K2Mg2AsP [P21/m, No. 11], 2 + 2 superlattice
functional: DFT-LDA
volume: 24.5 Å³ per atom